Calculations on a Zr substitutional on Zn in ZnInGaO<sub>4</sub> (space group R3m) (ordered model, charge +2, no free-carrier scattering, averaged over directions) with HSE06 (partly with r2SCAN force constants) + T-matrix and Boltzmann transport (remark: the same calculation in r2SCAN missed its lab check on dopants that give free carriers; the defect's scattering is probably a little low; the real, disordered material conducts heat much less well) yield a κ<sub>L</sub> at room temperature with 1 × 10¹⁷ defects/cm³ of 25.4 W/mK, a k<sub>L</sub> (300 K, defect conc. 1e18 cm⁻³) of 25.4 W/mK, a lattice thermal conductivity at room temperature for a defect concentration of 1 × 10¹⁹ cm⁻³ of 25.0 W/mK, a phonon thermal conductivity at room temperature and a defect density of 1 × 10²⁰ cm⁻³ of 22.3 W/mK and a κ<sub>L</sub> at room temperature with 1 × 10²¹ defects/cm³ of 14.3 W/mK.
With r2SCAN+rVV10, we obtain for the reaction O-H* + Ru(dmpd)2 → O-Ru(dmpd)* + Hdmpd (Ru(dmpd)2 = bis(2,4-dimethylpentadienyl)ruthenium) on methylated amorphous SiO2 (a model of SiOCH), with 2.8 Si-CH3 and 1.4 OH per nm² (1.45 nm² cell) (remark: not checked against measurements; one patch of a glass that a learned potential made; the slab may have a lower form) a ΔE<sub>rxn</sub> (separated reactants → adsorbed products) of -0.63 eV, an overall reaction energy, separated reactants to separated products of 1.01 eV and a product desorption energy of 1.65 eV.
Calculations on the reaction [C4H10O3P]H* + Hf(NEtMe)4 → [C4H10O3P]Hf(NEtMe)3* + HNEtMe (Hf(NEtMe)4 = tetrakis(ethylmethylamido)hafnium) at a full inhibitor layer of butylphosphonic acid (bound by BuPO3H2 → PC4H10O3* + ½ H2; 5.7 per nm²), less one molecule per cell, on clean Ru(0001) (1.57 nm² cell, gas at 10 Pa) with transition-state theory on rev-vdW-DF2//r2SCAN+rVV10 (remark: not checked against measurements; a higher saddle may lie on the way; from a constrained structure, not a true saddle; the reference layer relaxed to a lower form; with estimated vibrations) yield an Arrhenius activation energy E<sub>a</sub> with the adsorbed state as initial state, T = 250 °C of 2.07 eV, a log10 of the forward rate constant from the adsorbed state (s⁻¹) at 250 °C of -10.2 and a log10 of the fraction of impinging molecules that react at 250 °C of -25.8.
Calculations on (2,4-dimethylpentadienyl)(ethylcyclopentadienyl)ruthenium adsorbed on Si(100)-(2×1), with one OH and one H on each dimer, and every OH on the same side of the row (coverage 0.85 per nm², intact) with ωB97M-V//r2SCAN+rVV10 (remark: not checked against measurements) yield an E<sub>slab</sub>+ads − E<sub>slab</sub> − E<sub>ads</sub>,free of -1.00 eV.
Calculations on the reaction [C3H7O]* + HfCp(NMe2)3 → NMe2* + [C3H7O]Hf(C5H5)(NMe2)2 (HfCp(NMe2)3 = (cyclopentadienyl)tris(dimethylamido)hafnium) at a full inhibitor layer of isopropanol (bound by iPrOH + OH* → C3H7O* + H2O; 5.0 per nm²), less one molecule per cell, on amorphous HfO2 with 6.7 OH per nm² (1.19 nm² cell, gas at 10 Pa) with transition-state theory on optB88-vdW//r2SCAN+rVV10 (remark: not checked against measurements; from a constrained structure, not a true saddle; one patch of a glass that a learned potential made; the final products' energy is unknown; with estimated vibrations) yield a log10(net TOF / s⁻¹) at 150 °C, without competing reactions of -47.6, a log10(net TOF / s⁻¹) at 250 °C, without competing reactions of -39.8 and a log10(net TOF / s⁻¹) at 350 °C, without competing reactions of -34.6.
With r2SCAN+rVV10, we obtain for a C atom (in C2H5S; bonded to 2 H, C and S) of reacted EtSH (split into C2H5S (on Al) and H (on N)) on bare AlN(10-10) (coverage 1.08 per nm²) (remark: other products may be lower) a length of the C–H bond of 1.09 Å, a C–C bond length of 1.52 Å, a length of the C–S bond of 1.84 Å and a Δz above the uppermost heavy atom of the adsorbate-free surface of 2.8 Å.
With transition-state theory on optB88-vdW//r2SCAN+rVV10, we obtain for p-toluidine adsorbed on amorphous Si3N4 with 4.3 NH2 and 4.3 NH per nm² (1.16 nm² cell, gas at 10 Pa) (remark: not checked against measurements; one patch of a glass that a learned potential made; the slab has a lower form) a base-10 logarithm of the equilibrium fractional coverage of the intact adsorbate at 250 °C, without reactions of -5.2.
Calculations on interstitial H (charge +1; 0.9 Å into the Si0.75Ge0.25 from the Si0.75Ge0.25/SiO2 interface at the channel's upper face; nearest its centre are H at 0.0 Å, Si at 1.6 Å and Si at 1.6 Å) in a stack of HfO2/SiO2 on Si0.75Ge0.25(001) strained to Si with PBEsol on HSE06 geometries (remark: atoms' shifts narrowly missed their lab check; one small model of the interface; the alloy is an ordered stand-in) yield a defect-induced Si 2p core-level binding energy shift (initial-state approximation, mean of 2 atoms at 1.6 Å from the defect centre) of 1.03 eV, an initial-state shift in the 1s binding energy of one oxygen atom caused by the defect centered 2.4 Å away of 0.77 eV, an initial-state shift in the 1s binding energy of one oxygen atom caused by the defect centered 2.6 Å away of 0.80 eV, an initial-state shift in the 2p binding energy of one silicon atom caused by the defect centered 3.0 Å away of 0.31 eV, an initial-state shift in the 2p binding energy of one silicon atom caused by the defect centered 3.1 Å away of 0.32 eV and an initial-state shift in the 1s binding energy of one oxygen atom caused by the defect centered 3.2 Å away of 0.36 eV.